Simulation summary

Q: What does DFT (PBEsol) give for rhombohedral N4Si2Zr [R3m]?
A: The mean electron effective mass is 0.79 m_e.

Q: What does DFT (r2SCAN) give for monoclinic O5Ta2 [Cm] (+4.5% shear strain between [100] and [010])?
A: The mean electron effective mass is 2.27 m_e.

Task: estimate the DFT (r2SCAN) result for orthorhombic GeO6Si2 [C222] (-2% biaxial strain in the (001) plane).
Answer: mean electron effective mass 0.54 m_e

Task: estimate the DFT (PBEsol) result for monoclinic Li4O6TaY [C2].
Answer: mean electron effective mass 0.83 m_e

Task: estimate the PBE+D3(BJ) result for monoclinic Hf2S6Zr [C2/m] (+3% biaxial strain in the (001) plane, other dimensions held) (remark: doubtful).
Answer: mean electron effective mass 0.77 m_e

Task: estimate the DFT (r2SCAN) result for monoclinic ordered Zr0.5Hf0.5O2 [P2/c].
Answer: mean electron effective mass 0.65 m_e

Q: What does DFT (PBEsol) give for YLuAl2O6 [P-3m1] (+3.6% uniaxial strain along [0001])?
A: The mean electron effective mass is 0.38 m_e.

Task: estimate the DFT (PBE) result for tetragonal La3N3O4Ti2 [I-4m2] (+1% uniaxial strain along [110]).
Answer: mean electron effective mass 0.48 m_e

Q: What does PBE+D3(BJ) give for orthorhombic BrSSb [Pnma] (-2% biaxial strain in the (010) plane)?
A: The mean electron effective mass is 0.37 m_e.

Q: What does GLLB-SC give for trigonal BrPb2Sb [P3m1]?
A: The mean electron effective mass is 0.40 m_e.

Q: What does rev-vdW-DF2 give for MgSnO2 [P4mm] (on the lattice of CdSnO2) (remark: doubtful)?
A: The mean electron effective mass is 0.54 m_e.

Task: estimate the DFT (PBEsol) result for α-MoNa2O4 (+1% uniaxial strain along [001]) (remark: doubtful).
Answer: mean electron effective mass 4.49 m_e

Task: estimate the DFT (PBEsol) result for rhombohedral AlAs2In6P5 [R3m] (-1.5% biaxial strain in the (0001) plane).
Answer: mean electron effective mass 0.04 m_e

Q: What does DFT (PBE) give for tetragonal O9SnSr3Zr2 [P4/mmm] (at 4 GPa)?
A: The mean electron effective mass is 0.43 m_e.

Q: What does DFT (r2SCAN) give for trigonal Cd3Mg3S5Se [P3m1] (on the lattice of Mg3Zn3S5Se)?
A: The mean electron effective mass is 0.24 m_e.

Task: estimate the rev-vdW-DF2 result for hexagonal F5P [P63/mmc] (+2.25% shear strain between [1-100] and [0001]).
Answer: mean electron effective mass 0.72 m_e

Q: What does SCAN give for tetragonal ordered Ba0.5Sr0.5HfO3 [P4/mmm]?
A: The mean electron effective mass is 0.48 m_e.

Task: estimate the PW91 result for MgZn3Cd2O6 [Cm] (+2% biaxial strain in the (100) plane).
Answer: mean electron effective mass 0.13 m_e

Q: What does GLLB-SC give for Cd4SSe2Te [P3m1]?
A: The mean electron effective mass is 0.10 m_e.

Task: estimate the DFT (r2SCAN) result for LaScTaNbO8 [P2].
Answer: mean electron effective mass 2.11 m_e

Q: What does DFT (PBEsol) give for orthorhombic ordered CuAl0.5Ga0.5O2 [Imm2] (+1% biaxial strain in the (001) plane, other dimensions held)?
A: The mean electron effective mass is 0.53 m_e.

In experiments on O2Ti (anatase, I41/amd), the electron mass is 1 m_e (approximate).
Q: What does PW91 give for rutile O2Ti [P42/mnm] (remark: doubtful)?
A: The mean electron effective mass is 0.88 m_e.

Task: estimate the DFT (PBE) result for monoclinic Al2InN6Sc3 [Cm] (+0.75% biaxial strain in the (001) plane).
Answer: mean electron effective mass 0.50 m_e

Q: What does DFT (r2SCAN) give for MgZnSe2 [P3m1] (+2.25% uniaxial strain along [11-20])?
A: The mean electron effective mass is 0.16 m_e.